First-principles data

We ran r2SCANh on Be3Zn3S4Te2 [P3m1] ((0001)-plane biaxial strain: -0.75%) and found that its calculated lowest direct bandgap is 2.418 eV. We ran HISS on SbPbF7 [P-1] and found that its electron band mass is 0.99 m_0. When CsRbOsO4 [C2] is calculated with B1WC, the calculated band gap is 2.42 eV. We ran r²SCAN on In2Sc3AlN6 [Pm] and found that its atomic volume is 11.4 Å3/atom. We ran r2SCAN+D3(BJ) on HfSnSe2Te2 [P3m1] (at a pressure of 1.5 GPa) and found that its change in cell volume is -4.568 %. When zinc germanium diphosphide (ZnGeP2) [Aem2] is calculated with GGA-PBEsol, the median ħω of optical transitions is 3.587 eV and the E − E(I-42d ordering) is 31.51 meV atom⁻¹. When C8H5ClN4 [P-1] is calculated with vdW-DF3-opt2, the harmonic average of the effective mass of holes over crystal directions is 1.931 m_0. We ran HSE on BaMn2PSb [I4mm] (at the lattice parameters of BaMn2PAs) and found that its calculated band gap is 0.00 eV. When Cu2HgSnSeS2Te [Cm] is calculated with r²SCAN, the atomic volume is 24.3 Å3/atom. When PbCd4Se5 [R3m] (at the lattice parameters of PbCd4S5) is calculated with GGA-PBEsol, the harmonic average of the effective mass of holes over crystal directions is 0.631 m_0. When cinnabar mercury(II) telluride (-1.2% [0001] uniaxial strain) is calculated with HSE, the calculated lowest direct bandgap is 1.399 eV, the median ħω of optical transitions is 3.670 eV, the elastic strain energy is 0.404 meV atom⁻¹ and the axial stress under uniaxial loading (tensile positive) is -0.319 GPa. Experiment gives unstrained HgTe (F-43m) a band gap of 0.0 eV (300 K). When C16H8Br8GaS4Se8 [C2/c] is calculated with r2SCAN+D3(BJ)-ATM, the near-Fermi-level density of states (DOS, window half-width ≈ 0.4 eV) is 0.070 states/eV per atom. When Cu2UF6 [P321] is calculated with HISS, the atomic volume is 12.6 Å3/atom. When Fr2AsOF5 [I4mm] (at 6 GPa) is calculated with HSE, the length of lattice vector a is 5.988 Å, the c is 9.136 Å, the density is 6.407 g cm⁻³, the mean nearest-neighbour (NN) spacing is 2.035 Å, the longest As–neighbour distance in the first coordination sphere is 1.796 Å and the change in cell volume is -19.76 %. We ran PET-OMat-S (machine-learned potential) on NiCu4Ag4 [I4/mmm] and found that its formation energy from the elements is 0.13 eV/atom. When C27H22N2O [P-1] (at a pressure of 3 GPa) is calculated with rVV10, the longest C–neighbour distance in the first coordination sphere is 1.523 Å and the change in cell volume is -12.05 %.